Calculations on MoSi3C4 (Cm) (-2% [001] uniaxial strain) with DFT-PBE yield a longest distance from C to its first shell of neighbours of 2.119 Å and a mean transverse strain of 0.488 %.

Calculations on Ta2Nb2C2TeS (Pmm2) (+2% uniaxial strain along [010]) with DFT-PBE yield a longest distance from C to its first shell of neighbours of 2.391 Å and a mean transverse strain of -0.635 %.